HSE predicts that HfNb2O7 (C2/c, #15) has a theoretical band gap of 4.48 eV.
When GeSe2 (phase not stated) is measured, the refractive index is 2.65 (at 589 nm, least principal value). r2SCAN+D4 with independent particles and HSE06's gap, at long wavelengths predicts that germanium diselenide (GeSe2) (Ibam, #72) has a zero-frequency birefringence at the independent-particle level of 0.327 and a zero-frequency IPA refractive index n(0) of 2.42.
r2SCAN+U gives MnVO3 (Cc, #9) (remark: without LO-TO splitting) a top zone-centre optical mode of 731 cm⁻¹.
r²SCAN predicts that CoAl6Si2 (P-62m, #189) has an enthalpy of formation of -0.10 eV per atom.
r²SCAN predicts that Hf2CoCuSn2 (Pmn21, #31) has an enthalpy of formation of -0.29 eV per atom.
r²SCAN gives ZrNb2WO4(AsO4)4 (P4, #75) an enthalpy of formation of -2.07 eV per atom.
Boltzmann equation in the hybrid HSE06 gives TbCu3FeTi3O12 (R-3, #148) (temperature: 300) a mean phonon Γ/ω (HSE06, 300 K) of 3.4 % and a proportion of lattice thermal conductivity due to interband phonon tunnelling at 300 K (Boltzmann transport, HSE06) of 26.76 %.
r²SCAN gives Ac2Ge2O7 (P212121, #19) a ρ_calc of 6.62 g/cc, a signed distance to the hull of all other phases (positive above) of 22 meV atom⁻¹ and a cohesive energy of 5.96 eV per atom.
r2SCAN+U gives Ca4Mn3O3(BO3)3(CO3) (P63) (remark: without scattering by spins) an average lattice thermal conductivity of the isotopically pure crystal at 300 K (BTE, r2SCAN+U) of 2.68 W m-1 K-1.
r²SCAN gives NaCa2Lu2AsS4 (C2/m, #12) an atomic volume of 22.5 Å³/atom.
HSE gives K2SiS4 (C2) a theoretical band gap of 3.89 eV.
r²SCAN predicts that HfNbMoGa2 (Cmmm) has an atomic volume of 16.8 Å³/atom.
r²SCAN predicts that the (110) surface of FeCoBe2 (I4/mmm) has a γ_surf of 2.55 J/m2.
r²SCAN gives W2RuB12 (Immm, #71) a R(58.4 nm) from TDDFT of 35.4 %, a R(30.4 nm) from TDDFT of 0.78 %, an inverse absorption coefficient α⁻¹ at 58.4 nm from time-dependent density functional theory of 6.3 nm and an inverse absorption coefficient α⁻¹ at 30.4 nm from time-dependent density functional theory of 30.6 nm.
anisotropic Eliashberg theory in r2SCAN gives W2Tc5Ge2 (I4mm, #107) an anisotropic Eliashberg Tc (r2SCAN) of 4.4 K.
AMSET without the carriers' screening of phonons (r2SCAN's bands fitted to HSE06's, with spin-orbit coupling) gives NaInSb2 (P-421m, #113) (temperature: 600, bands: hse06, carriers: holes, doping: 19) a thermoelectric power from AMSET for 10¹⁹ holes/cm³ at 600 K of 308 μV K⁻¹, a p-type PF_max (AMSET, 600 K) of 20.0 μW/(cm K²), a maximum p-type power factor along the best axis at 600 K from AMSET of 21.6 μW/(cm K²), a p-type power factor anisotropy at 600 K (AMSET, best-axis peak over worst-axis value at the same doping) of 1.3 and a peak p-type ZT at 600 K with an assumed lattice thermal conductivity of 0.83.
r²SCAN gives La4Ta4W5O27 (P-3c1) an atomic volume of 13.5 Å³/atom.
r2SCAN+rVV10 gives ordered BaTa0.5Nb0.5O3 (Fm-3m, #225) a highest Drude plasma frequency along any direction of 4.76 eV.
r²SCAN predicts that Ta7Sb (F4132, #210) has an atomic volume of 18.4 Å³/atom.
r2SCAN+rVV10 predicts that the CsGeH3 (11-20) surface (R3m, #160) has a valence band maximum below the vacuum level of 4.28 eV.
r²SCAN predicts that YIn2SbO7 (Imma, #74) has an atomic volume of 12.6 Å³/atom.
GGA-PBEsol predicts that InZr3Se4 (Pm-3m) has a ρ_calc of 6.94 g/cc, a signed distance to the hull of all other phases (positive above) of 416 meV atom⁻¹ and a total DOS at the Fermi energy of 0.74 per eV per atom.
r2SCAN+rVV10 predicts that the Cu2CdSnTe3S (001) surface (Cm, #8) has a γ_surf of 0.42 J/m2.
Boltzmann equation in PET-MAD, on a structure that the potential relaxed and DFT didn't predicts that LiAlW4Si7N16 (R3m) (temperature: 300) has a Tr(κL)/3 at 300 K (BTE, ML interatomic potential) of 87.00 W m-1 K-1, a κL along the highest-κL direction (BTE, MLIP, 300 K) of 128.80 W m-1 K-1, a lattice thermal conductivity along the least conductive direction at 300 K (BTE, machine-learned potential) of 3.42 W m-1 K-1, a lattice thermal conductivity anisotropy ratio κ_max/κ_min at 300 K (BTE, machine-learned potential) of 37.66, a directionally averaged lattice thermal conductivity κL of the isotopically pure crystal at 300 K from the phonon BTE with an ML potential of 93.10 W m-1 K-1 and an avg. phonon linewidth/frequency (300 K, BTE, ML potential) of 0.57 %.
r2SCAN+rVV10 predicts that CdBe2Te3 (P42/mnm, #136) has an enthalpy of formation of -0.40 eV per atom.
HSE predicts that TmY7Ac8O24 (P-1, #2) (remark: 4f levels left out) has a theoretical band gap of 5.85 eV.
r²SCAN predicts that the (110) surface of Ru3Ge4Sb3 (Im-3m) has a γ_surf of 1.13 J/m2.
r²SCAN predicts that Li2Ca3NiO6 (C2/m, #12) has an enthalpy of formation of -2.24 eV per atom.
HSE gives LaAlN2 (P3121, #152) a total magnetic moment per atom of 0.00 μ_B/atom.
r2SCAN, from the optical spectrum predicts that TiRu7O16 (Immm, #71) has a conduction-electron plasma energy of 2.16 eV.
HSE predicts that InTaO2F2 (P4/mmm) has an enthalpy of formation of -2.60 eV per atom.
r²SCAN predicts that the Mn3GeAs4 (103) surface (I-42m, #121) (remark: perhaps lowered by a distortion) has a γ_surf of 0.70 J/m2.